Computed values

- OsAg2RbBr8 [P-1]: r²SCAN+rVV10 N(EF) including spin-orbit coupling 0.40 per eV per atom
- ScPd5Sb [P4/mmm]: r²SCAN N(EF) including spin-orbit coupling 0.21 per eV per atom
- Au5Pt2Pd5 [C2/m]: r²SCAN N(EF) including spin-orbit coupling 0.71 per eV per atom
- Pd3Mn2Sb [P-3m1]: r²SCAN N(EF) including spin-orbit coupling 0.37 per eV per atom
- MoTa2Ti3 [P-1]: r²SCAN N(EF) including spin-orbit coupling 1.28 per eV per atom
- Y5Bi4Sb [I4/m]: r²SCAN+rVV10 N(EF) including spin-orbit coupling 0.15 per eV per atom
- Ni8SbP2 [C2/m]: r²SCAN N(EF) including spin-orbit coupling 0.45 per eV per atom
- AlAuSc [P-62c]: r²SCAN N(EF) including spin-orbit coupling 0.33 per eV per atom